crystal & symmetry & case & method & remark & result \\
\hline
TaMoGe2Si2 & - & (100) slab, ~8 Å thick, indexed on the ordered crystal's axes, outermost Ge replaced by Pd & DFT-PBEsol & - & average distance from each atom to its closest neighbor 2.613 Å; distance between the outermost atomic planes 7.008 Å; distance from a substituted site to the nearest host atom in the film 2.735 Å \\
CoPd (11-20) & R-3m, no. 166 & film thickness 5.4 Å & DFT-PBE & - & average distance from each atom to its closest neighbor 2.467 Å; slab thickness between the outermost nuclei 4.134 Å; separation of the closest pair of atoms 2.371 Å \\
Cu & - & (111) slab, about 10 Å thick, with gold in place of the outermost copper & DFT-PBEsol & - & average distance from each atom to its closest neighbor 2.514 Å; distance between the outermost atomic planes 8.943 Å; distance from a substituted site to the nearest host atom in the film 2.831 Å \\
δ-WN (11-20) & - & film thickness 8.6 Å & DFT-PBE & - & average distance from each atom to its closest neighbor 2.141 Å; slab thickness between the outermost nuclei 7.043 Å; separation of the closest pair of atoms 2.100 Å \\
CsCl-type FeAl (1 1 0) & - & film thickness 8.1 Å & DFT-PBE & - & average distance from each atom to its closest neighbor 2.504 Å; slab thickness between the outermost nuclei 6.579 Å; separation of the closest pair of atoms 2.494 Å \\
Heusler MnRh2Ge (1 1 0) & - & film thickness 4.3 Å & DFT-PBEsol & - & average distance from each atom to its closest neighbor 2.542 Å; slab thickness between the outermost nuclei 2.434 Å; separation of the closest pair of atoms 2.530 Å \\
HfNbS4 & P2/m, no. 10 & 2D sheet, 2-layer stack & PBE+D3(BJ) & - & average distance from each atom to its closest neighbor 2.488 Å; distance between the outermost atomic planes 8.798 Å; mean spacing of neighbouring layers 5.755 Å \\
Hf2Te3S3 & Pm, no. 6 & 2D sheet, 1 layer thick & PBE+D3(BJ) & - & average distance from each atom to its closest neighbor 2.615 Å; distance between the outermost atomic planes 6.788 Å; a 3.704 Å; cell length b 5.370 Å \\
Ag3Al (1 0 0) & I4/mmm, no. 139 & film thickness 4.0 Å & DFT-PBEsol & - & average distance from each atom to its closest neighbor 2.706 Å; slab thickness between the outermost nuclei 2.330 Å; separation of the closest pair of atoms 2.668 Å \\
r-BN & R3m & sheet, 2 layers & rev-vdW-DF2 & - & average distance from each atom to its closest neighbor 1.451 Å; distance between the outermost atomic planes 3.287 Å; mean spacing of neighbouring layers 3.285 Å \\
rock-salt HfC (0 0 1) & Fm-3m, no. 225 & film thickness 9.2 Å & DFT (LDA) & - & average distance from each atom to its closest neighbor 2.241 Å; slab thickness between the outermost nuclei 6.869 Å; separation of the closest pair of atoms 2.199 Å \\
fluorite-type CoSi2 (1 1 0) & Fm-3m, no. 225 & film thickness 3.8 Å & DFT-PBE & - & average distance from each atom to its closest neighbor 2.287 Å; slab thickness between the outermost nuclei 2.059 Å; separation of the closest pair of atoms 2.287 Å \\
MnCoGe & P63/mmc & (11-20) surface, 4.0 Å film & DFT-PBEsol & - & average distance from each atom to its closest neighbor 2.438 Å; slab thickness between the outermost nuclei 2.402 Å; separation of the closest pair of atoms 2.417 Å \\
In5GaAs6 (0 1 0) & Cm, no. 8 & film thickness 13.0 Å & DFT-PBE & - & average distance from each atom to its closest neighbor 2.599 Å; slab thickness between the outermost nuclei 11.49 Å; separation of the closest pair of atoms 2.497 Å \\
WMo2 (0 1 0) & Fmmm, no. 69 & film thickness 8.9 Å & DFT-PBEsol & - & average distance from each atom to its closest neighbor 2.657 Å; slab thickness between the outermost nuclei 6.538 Å; separation of the closest pair of atoms 2.653 Å \\
1T-TiTe2 & P-3m1 & sheet, 5 layers & PBE+D3(BJ) & - & average distance from each atom to its closest neighbor 2.750 Å; distance between the outermost atomic planes 29.12 Å; mean spacing of neighbouring layers 6.404 Å \\
B11 TiCu (1 0 0) & - & film thickness 6.3 Å & DFT-PBE & - & average distance from each atom to its closest neighbor 2.562 Å; slab thickness between the outermost nuclei 4.633 Å; separation of the closest pair of atoms 2.537 Å \\
CeFeSi & P4/nmm & (100) surface, 4.0 Å film & DFT-PBE & - & average distance from each atom to its closest neighbor 2.188 Å; slab thickness between the outermost nuclei 2.202 Å; separation of the closest pair of atoms 2.144 Å \\
SnSiO4 (1 0 0) & Pmn21, no. 31 & film thickness 4.4 Å & DFT-r2SCAN & - & average distance from each atom to its closest neighbor 1.729 Å; slab thickness between the outermost nuclei 4.542 Å; separation of the closest pair of atoms 1.536 Å \\
Hf2ZrSe5Te & Cm, no. 8 & 2D sheet, 1 layer thick & PBE+D3(BJ) & - & average distance from each atom to its closest neighbor 2.689 Å; distance between the outermost atomic planes 3.488 Å; a 3.763 Å; cell length b 19.57 Å \\
Zn2CdS3 (1 0 0) & Cmc21, no. 36 & film thickness 11.9 Å & DFT-r2SCAN & - & average distance from each atom to its closest neighbor 2.324 Å; slab thickness between the outermost nuclei 10.30 Å; separation of the closest pair of atoms 2.241 Å \\
InAlO3 (11-20) & R3c, no. 161 & film thickness 10.3 Å & DFT-PBEsol & - & average distance from each atom to its closest neighbor 1.917 Å; slab thickness between the outermost nuclei 9.546 Å; separation of the closest pair of atoms 1.814 Å \\
PbTl2GeTe2 & R3m, no. 160 & 2D sheet, 2-layer stack & PBE+D3(BJ) & - & average distance from each atom to its closest neighbor 2.826 Å; distance between the outermost atomic planes 21.61 Å; mean spacing of neighbouring layers 12.27 Å \\
β-TaNO (0 0 1) & P21/c, no. 14 & film thickness 7.7 Å & DFT-PBE & - & average distance from each atom to its closest neighbor 1.957 Å; slab thickness between the outermost nuclei 7.330 Å; separation of the closest pair of atoms 1.917 Å \\
tetragonal ZrO2 (1 0 0) & - & film thickness 3.6 Å & DFT-r2SCAN & - & average distance from each atom to its closest neighbor 1.992 Å; slab thickness between the outermost nuclei 1.884 Å; separation of the closest pair of atoms 1.992 Å \\
FeB-type HfSi (1 0 0) & - & film thickness 13.7 Å & DFT-PBEsol & - & average distance from each atom to its closest neighbor 2.547 Å; slab thickness between the outermost nuclei 12.05 Å; separation of the closest pair of atoms 2.419 Å \\
Fe2TeSe (11-20) & R-3m, no. 166 & film thickness 3.6 Å & DFT-PBEsol & doubtful & average distance from each atom to its closest neighbor 2.266 Å; slab thickness between the outermost nuclei 2.722 Å; separation of the closest pair of atoms 2.223 Å \\
Co4Pd3 & - & (100) film, about 10 Å thick ({211} on the underlying cubic axes), with Ir for the outermost Pd & DFT-PBEsol & - & average distance from each atom to its closest neighbor 2.443 Å; distance between the outermost atomic planes 8.706 Å; distance from a substituted site to the nearest host atom in the film 2.474 Å \\
HfSnO4 (1 0 0) & P21/m, no. 11 & film thickness 11.3 Å & DFT-r2SCAN & - & average distance from each atom to its closest neighbor 1.985 Å; slab thickness between the outermost nuclei 12.56 Å; separation of the closest pair of atoms 1.870 Å \\
PdSn4 (0 0 1) & Ccce, no. 68 & film thickness 13.1 Å & DFT-PBE & - & average distance from each atom to its closest neighbor 2.741 Å; slab thickness between the outermost nuclei 11.71 Å; separation of the closest pair of atoms 2.678 Å \\
TiSSe & P3m1, no. 156 & 2D sheet, 2-layer stack & PBE+D3(BJ) & - & average distance from each atom to its closest neighbor 2.454 Å; distance between the outermost atomic planes 8.787 Å; mean spacing of neighbouring layers 5.787 Å \\
ZnPS3 & C2/m & sheet, 2 layers & r2SCAN+D3(BJ) & - & average distance from each atom to its closest neighbor 2.127 Å; distance between the outermost atomic planes 9.664 Å; mean spacing of neighbouring layers 6.466 Å \\